Computed values

NiHfGe₂Si₂ in F222 by GGA-PBE => formation enthalpy -0.07 eV/atom